r2SCAN+rVV10//rev-vdW-DF2 run on an adlayer of CH3 on Al/Cu-terminated θ-CuAl2(101), 1.41 nm² cell (remark: not checked against measurements) finished: average chemisorption or physisorption energy per adsorbate at 0.7 per nm², negative if bound = -2.18 eV, average chemisorption or physisorption energy per adsorbate at 2.8 per nm², negative if bound = -2.17 eV, average chemisorption or physisorption energy per adsorbate at 4.3 per nm², negative if bound = -2.16 eV, average chemisorption or physisorption energy per adsorbate at 5.7 per nm², negative if bound = -2.01 eV, average chemisorption or physisorption energy per adsorbate at 7.1 per nm², negative if bound = -1.93 eV
r2SCAN+rVV10//rev-vdW-DF2 run on adsorbed CO on the (100) surface of iridium, slab area 1.19 × 10⁻¹⁴ cm² per cell finished: average chemisorption or physisorption energy per adsorbate at 13.4 per nm², negative if bound = -2.17 eV
RPBE//rev-vdW-DF2 run on NO overlayer on the Al/Cu-terminated η2-CuAl(001) surface, indexed with b < c < a, slab area 1.23 × 10⁻¹⁴ cm² per cell (remark: not checked against measurements; the surface itself rearranges) finished: average chemisorption or physisorption energy per adsorbate at 4.1 per nm², negative if bound = -1.81 eV
optB88-vdW//rev-vdW-DF2 run on CO-covered Al/Ru-terminated RuAl(110), slab area 1.01 × 10⁻¹⁴ cm² per cell (remark: not checked against measurements) finished: average chemisorption or physisorption energy per adsorbate at 1.0 per nm², negative if bound = -2.20 eV, average chemisorption or physisorption energy per adsorbate at 3.9 per nm², negative if bound = -2.25 eV, average chemisorption or physisorption energy per adsorbate at 5.9 per nm², negative if bound = -2.25 eV, average chemisorption or physisorption energy per adsorbate at 7.9 per nm², negative if bound = -2.22 eV, average chemisorption or physisorption energy per adsorbate at 8.9 per nm², negative if bound = -2.08 eV, average chemisorption or physisorption energy per adsorbate at 9.9 per nm², negative if bound = -1.96 eV
RPBE//rev-vdW-DF2 run on adsorbed PF3 on the (100) surface of rhodium, slab area 1.16 × 10⁻¹⁴ cm² per cell finished: average chemisorption or physisorption energy per adsorbate at 6.0 per nm², negative if bound = -0.48 eV, average chemisorption or physisorption energy per adsorbate at 6.9 per nm², negative if bound = -0.04 eV